Calculated properties

Ca3Pd2As4 (C2/m), (001) surface, 16.1 Å film by HSE12s+SOC (remark: doubtful: it includes the strain energy of another functional's geometry) -> surface energy per unit area 0.80 J/m²
MoCs<sub>2</sub>OCl<sub>5</sub>(100) surface (I4mm, #107), 14.3 Å slab by GGA-PBEsol -> surface energy per unit area 0.09 J/m²
Ni<sub>3</sub>Pd(110) surface (P4/mmm, #123), 5.5 Å slab by r²SCAN (remark: doubtful: it includes the strain energy of another functional's geometry) -> surface energy per unit area 2.10 J/m²
Ga<sub>2</sub>PdIrSr(100) surface (P4/nmm, #129), 8.7 Å slab by r²SCAN -> surface energy per unit area 1.06 J/m²
BeSr<sub>3</sub>N<sub>2</sub>O(110) surface (P4/mmm, #123), 13.2 Å slab by BEEF-vdW (remark: doubtful: it includes the strain energy of another functional's geometry) -> surface energy per unit area 0.57 J/m²
Nb<sub>2</sub>HfSb(001) surface (Cmcm, #63), 5.3 Å slab by GGA-PBEsol -> surface energy per unit area 2.01 J/m²
MnCr<sub>2</sub>(10-11) surface (P-3m1, #164), 9.9 Å slab by MEAM (force field) -> surface energy per unit area 2.33 J/m²
TiTe<sub>4</sub>(110) surface (P4/mcc, #124), 18.2 Å slab by r²SCAN -> surface energy per unit area 0.13 J/m²
NaAgN2O4 (Fdd2), (100) surface, 9.6 Å film by GGA-PBEsol -> surface energy per unit area 0.10 J/m²
Hf2GaN (R-3m), (11-20) surface, 9.5 Å film by PET-MAD-S 1.6 (machine-learned potential) -> surface energy per unit area 2.15 J/m²
Ce<sub>2</sub>SeF<sub>4</sub>(10-11) surface (R-3m, #166), 3.5 Å slab by GGA-PBEsol -> surface energy per unit area 0.63 J/m²
AgBaSb(100) surface (I4<sub>1</sub>md, #109), 9.4 Å slab by r²SCAN -> surface energy per unit area 0.78 J/m²
Zr<sub>2</sub>AsN(110) surface (P4/mmm, #123), 5.0 Å slab by rev-vdW-DF2 (remark: doubtful: it includes the strain energy of another functional's geometry) -> surface energy per unit area 0.22 J/m²
Cu<sub>2</sub>Nb<sub>3</sub>(110) surface (I4/mmm, #139), 6.9 Å slab by r²SCAN -> surface energy per unit area 2.06 J/m²
Sn<sub>2</sub>In<sub>3</sub>Mg(010) surface (Cmmm, #65), 14.3 Å slab by HSE (remark: doubtful: it includes the strain energy of another functional's geometry) -> surface energy per unit area 0.34 J/m²
Ag<sub>8</sub>Sc(100) surface (I4/mmm, #139), 8.6 Å slab by GGA-PBEsol -> surface energy per unit area 1.18 J/m²
Mg3Ga (P-6m2), (11-20) surface, 9.5 Å film by HISS (remark: doubtful: it includes the strain energy of another functional's geometry) -> surface energy per unit area 0.74 J/m²
CaBaF<sub>2</sub>(10-10) surface (R-3m, #166), 11.3 Å slab by SevenNet-l3i5+D3(BJ) (machine-learned potential) -> surface energy per unit area 0.42 J/m²
Al<sub>3</sub>In<sub>2</sub>Sb<sub>5</sub>(100) surface (I-4m2, #119), 6.7 Å slab by HSE -> surface energy per unit area 0.57 J/m²
In<sub>5</sub>YLa<sub>4</sub>(101) surface (P4/mmm, #123), 11.2 Å slab by PET-OMat-S (machine-learned potential) -> surface energy per unit area 0.87 J/m²
MgHf2In3 (P4/mmm), (110) surface, 6.6 Å film by DFT-LDA (remark: doubtful: it includes the strain energy of another functional's geometry) -> surface energy per unit area 1.32 J/m²
SnZn<sub>2</sub>Mg<sub>3</sub>(110) surface (P4/mmm, #123), 9.4 Å slab by r2SCAN+SOC (remark: doubtful: it includes the strain energy of another functional's geometry) -> surface energy per unit area 0.65 J/m²
Pt<sub>5</sub>Fe(110) surface (P4/mmm, #123), 7.7 Å slab by r²SCAN (remark: doubtful: it includes the strain energy of another functional's geometry) -> surface energy per unit area 2.03 J/m²
SrNiAl2 (R3m), (11-20) surface, 10.5 Å film by vdW-DF3-opt1 (remark: doubtful: it includes the strain energy of another functional's geometry) -> surface energy per unit area 1.13 J/m²